DFT results

NiAs-type CrTe in P63/mmc was studied in DFT-r2SCAN, where its density equals 6.279 g/cm³, its mean distance to the nearest neighbour equals 2.876 Å, its lattice constant a equals 4.127 Å, its lattice constant c equals 6.439 Å and its mean distance from the Te site to its 6 nearest neighbours equals 2.876 Å. In the lab, CrTe (P63/mmc) shows a = 3.96, c = 6.17 Å (NiAs type (B8), X-ray powder diffraction).

Within DFT-r2SCAN, Ag2BiCl6Tl in No. 146 (ε_biax = +3% in the (0001) plane) (remark: without LO-TO splitting) is found to have a top optical phonon of 251 cm-1.

MgCd4Se5 in R3m was studied in TM (remark: doubtful: it includes the strain energy of another functional's geometry), where its energy of formation equals -0.66 eV/atom.

Within SevenNet-l3i5 (machine-learned potential), NiRh2Zr in No. 123 is found to have a shear modulus (Hill average) of 61.08 GPa, a Young's modulus (Hill average) of 165.5 GPa, an elastic constant C11 of 247.7 GPa, an elastic constant C12 of 131.4 GPa, an elastic constant C13 of 169.8 GPa and an elastic constant C33 of 295.0 GPa.

GaInY2 in No. 38 was studied in DFT (LDA), where its density of states within about 0.2 eV of the Fermi level equals 0.865 states/eV per atom.

Ti6Ga2C in P4/mmm was studied in DFT-r2SCAN, where its calculated band gap equals 0.00 eV.

CdPd10Zn in No. 12 was studied in DFT-PBEsol, where its density of states within about 0.4 eV of the Fermi level equals 1.140 states/eV per atom, its shear modulus (Hill average) equals 55.36 GPa, its Young's modulus (Hill average) equals 151.1 GPa, its Poisson's ratio (Hill average) equals 0.364, its longitudinal speed of sound in a polycrystal equals 4.715 km/s and its transverse speed of sound in a polycrystal equals 2.178 km/s.

VCdBr4 in C2/m was studied in HSE06+D3(BJ), where its net moment equals 0.50 μB/atom.

Within PET-OMat-S (machine-learned potential), Cd2GaLiS4 in No. 121 (ε_biax = -1.5% in the (001) plane) is found to have a lowest optical phonon at the zone centre (negative if imaginary) of 64.66 cm⁻¹.

Within MEAM (force field), Al3Fe4 in No. 139 (under uniaxial strain of +4.5% in the [001] direction, other dimensions fixed) is found to have an energy relative to the unstrained cell of 12.34 meV/atom and a uniaxial stress, positive in tension of 6.658 GPa.

titanium in No. 191 (uniaxial [0001] strain of +0.75%) was studied in DFT (LDA), where its lowest optical phonon at the zone centre (negative if imaginary) equals 128.1 cm⁻¹.

Within DFT-r2SCAN, hexagonal zinc sulfide ([1-100]–[0001] shear strain: +2.25%) is found to have a lowest optical phonon at the zone centre (negative if imaginary) of 71.90 cm⁻¹.